Calculated properties

Task: estimate the rev-vdW-DF2 with spin-orbit coupling result for monolayer boron phosphide on a polar monolayer of α-In2Se3-type Ga2S3 (2×2 on √3×√3 cells, rotated by 30°, the polar layer strained to fit, as the polar layer's dipole switches from away from boron phosphide to toward it) (remark: not checked against measurements; rough, as the gap is nearly or fully closed).
Answer: change in the mean electrostatic potential at boron phosphide's atoms relative to the polar layer's 1.079 V